Relaxed structures from a DFT study of Ga on Si's site next to interstitial O in SiC (P63mc); 4H polytype, on the quasi-cubic site of Si

They can include metastable forms, forms that only their symmetry keeps from distorting, and reference structures, such as a clean host or a free molecule. Many lattices were held, and may come from another functional. Learned potentials proposed many of the starting structures, and made any amorphous part.

A supercell with the defect (80 C, 1 Ga, 1 O and 79 Si atoms, net moment 1 μB), relaxed in HSE06:
161
Lattice="-6.1558 10.6622 0 7.6948 -2.6655 -10.0772 -12.3116 -5.3311 0" pbc="T T T"
Si 0.014 -0.025 -10.072
Si 1.538 2.659 -10.073
Si -4.735 2.537 -9.956
Si -1.428 2.547 -9.95
Ga -3.074 5.597 -10.017
C -6.158 -5.336 -8.197
C -3.079 -5.339 -8.198
C -7.703 -2.675 -8.195
C -4.619 -2.667 -8.199
C -1.533 -2.674 -8.197
C 1.544 -2.681 -8.193
C 4.614 -2.677 -8.195
C -9.239 -0.008 -8.186
C -6.176 -0.012 -8.194
C -3.072 -0.005 -8.194
C 0.01 -0.016 -8.179
C 3.075 -0.01 -8.191
C -10.778 2.657 -8.194
C -7.703 2.654 -8.188
C 1.539 2.655 -8.18
C -6.151 5.319 -8.195
C -0.006 5.322 -8.187
C -4.657 2.62 -8.103
C -1.5 2.623 -8.097
C -3.077 5.298 -8.076
Si -4.62 -6.228 -7.574
Si -6.163 -3.559 -7.578
Si -3.075 -3.559 -7.581
Si 0.004 -3.567 -7.565
Si -7.706 -0.903 -7.559
Si -4.624 -0.88 -7.587
Si -1.535 -0.9 -7.56
Si 1.544 -0.908 -7.555
Si 4.612 -0.9 -7.571
Si -9.244 1.77 -7.559
Si 3.077 1.765 -7.559
Si -7.693 4.434 -7.571
Si 1.533 4.435 -7.556
Si -0.006 7.099 -7.56
Si 0.027 1.746 -7.508
Si -6.191 1.751 -7.517
Si -3.079 1.757 -7.526
Si -4.627 4.424 -7.532
Si -1.531 4.425 -7.528
Si -3.078 7.096 -7.532
C -7.705 -6.229 -5.677
C -9.237 -3.563 -5.665
C -6.16 -3.553 -5.69
C -3.08 -3.551 -5.692
C -10.776 -0.896 -5.658
C -7.701 -0.895 -5.664
C -1.541 -0.891 -5.664
C 1.538 -0.899 -5.658
C -4.622 -0.847 -5.713
C -12.316 1.772 -5.661
C -9.243 1.773 -5.661
C -10.777 4.436 -5.679
C -7.693 4.437 -5.677
C -6.156 7.101 -5.668
C -6.18 1.774 -5.641
C -3.079 1.781 -5.645
C 0.012 1.761 -5.628
C -4.63 4.434 -5.64
C -1.531 4.434 -5.638
C -3.08 7.109 -5.643
Si -6.17 -5.34 -5.085
Si -1.538 -2.671 -5.051
Si -4.619 -2.612 -5.135
Si -9.226 5.326 -5.087
Si -10.767 -2.671 -5.028
Si -7.699 -2.673 -5.049
Si -12.31 -0.004 -5.031
Si -9.237 -0.005 -5.039
Si -6.165 0.005 -5.046
Si -3.079 0.009 -5.048
Si 0.003 -0.013 -5.027
Si 3.076 -0.006 -5.04
Si -10.778 2.663 -5.041
Si -7.708 2.667 -5.033
Si -4.628 2.662 -5.029
Si -1.533 2.662 -5.026
Si -6.161 5.329 -5.034
Si -3.08 5.324 -5.035
Si -4.619 7.991 -5.033
Si -1.54 7.993 -5.035
C -4.618 -2.567 -3.293
C -7.699 -2.672 -3.162
C -6.163 0.021 -3.168
C -3.075 0.021 -3.168
C -12.312 5.331 -3.188
C -9.24 5.335 -3.187
C -7.694 7.992 -3.163
C -9.228 -5.335 -3.148
C -10.77 -2.669 -3.143
C -12.31 0.001 -3.144
C -9.234 -0.002 -3.149
C 0.001 -0.009 -3.141
C -13.849 2.667 -3.147
C -10.775 2.667 -3.144
C -7.707 2.679 -3.148
C -4.623 2.669 -3.143
C -1.537 2.668 -3.142
C -6.171 5.333 -3.142
C -3.083 5.329 -3.146
C -4.62 7.992 -3.146
Si -10.776 6.31 -2.856
Si -6.17 -1.751 -2.553
Si -3.063 -1.749 -2.553
Si -10.77 -4.448 -2.519
Si -7.684 -4.443 -2.522
Si -12.309 -1.777 -2.518
Si -9.232 -1.781 -2.518
Si -13.854 0.885 -2.52
Si -10.772 0.886 -2.517
Si -7.698 0.899 -2.524
Si -4.618 0.892 -2.526
Si -1.535 0.895 -2.521
Si -15.391 3.549 -2.52
Si -12.309 3.554 -2.516
Si -9.242 3.563 -2.516
Si -6.162 3.557 -2.517
Si -3.08 3.553 -2.518
Si -7.711 6.224 -2.519
Si -4.623 6.216 -2.518
Si -6.157 8.878 -2.515
O -10.774 6.754 -1.27
C -6.264 -1.703 -0.687
C -9.119 8.97 -0.685
C -10.769 -4.45 -0.625
C -12.31 -1.775 -0.625
C -9.247 -1.791 -0.625
C -13.865 0.862 -0.627
C -10.772 0.877 -0.624
C -7.704 0.898 -0.629
C -4.616 0.887 -0.629
C -1.517 0.915 -0.627
C -15.392 3.544 -0.625
C -12.343 3.489 -0.617
C -9.209 3.506 -0.617
C -3.082 3.546 -0.624
C -6.156 3.551 -0.62
C -13.835 6.203 -0.617
C -7.714 6.21 -0.613
C -4.623 6.214 -0.622
C -6.142 8.873 -0.621
C -10.777 5.837 -0.272
Si -13.846 -2.657 -0.008
Si -10.779 -2.672 -0.009
Si -7.695 -2.662 -0.013
Si -12.314 -0.007 -0.009
Si -9.232 -0.011 -0.009
Si -6.18 0.016 -0.018
Si -3.046 0.027 -0.019
Si -13.879 2.624 -0.004
Si -10.77 2.644 -0.001
Si -4.619 2.658 -0.005
Si -15.396 5.32 -0.002
Si -3.09 5.315 -0.006
Si -7.696 8.005 -0.006
Si -4.618 7.989 0
Si -6.155 10.654 -0.007
